Computed values

wurtzite AlN (P63mc), Ti on Al's site next to Zr on Al's site, charge +1, spin 1/2, about Cs symmetry, nucleus: Ti with 4 N at 1.94 to 2.07 Å, part of the defect and with the most spin by DD-PBE0 on HSE06 geometries (remark: not checked against measurements) → nuclear quadrupole coupling constant CQ of ⁴⁷Ti -29.7 MHz
amorphous La2Si2O7, reaction La-O + CH3OH → La-OCH3 + H-O of one molecule with one La-O bond, mean over 3 typical bonds by PBE0-D3(BJ) on r²SCAN+rVV10 geometries (remark: the same calculation in r2SCAN+rVV10 missed its lab check on reaction energies; a learned potential made the glass; the search is unsure in glasses with a metal) → energy of reaction from the separated gas molecule and glass, negative when energetically favored 0.95 eV